Simulation summary

Compound	System	Theory	Remark	Base-10 logarithm of the uptake rate on Ru(0001) relative to SiOCH at 150 °C	Base-10 logarithm of the uptake rate on Ru(0001) relative to SiOCH at 250 °C	Base-10 logarithm of the uptake rate on Ru(0001) relative to SiOCH at 350 °C
bare Ru(0001) versus methylated amorphous SiO₂ (a model of SiOCH), with 2.8 Si-CH₃ and 1.4 OH per nm²	initial uptake of dicarbonyl(cyclopentadienyl)cobalt with no inhibitor, precursor gas at 10 Pa	transition-state theory on r2SCAN+rVV10 (no better than guessing on published processes)	this method missed its lab check on sticking probabilities; first steps on ideal surfaces, not a film's selectivity; one patch of a glass that a learned potential made; the slab may have a lower form; this approach missed its lab check on selectivity; uptake on Ru(0001) may be too high	19.4	15.9	13.9